Computed values

Task: estimate the HSE06 result for the (010) face of AsTeS₂ in P1, triclinic (top layer S, then AsTe, from the bulk band edges).
Answer: ionization energy 5.5 eV

Q: What does r2SCAN with HSE06 band edges give for an oxygen vacancy in Zn₂SrBaO₂Se₂ in P3m1, trigonal (1c site (2/3, 1/3, 0.45)) (remark: further charges may be stable)?
A: The emission width at 300 K (electron capture at charge +2) is 0.52 eV.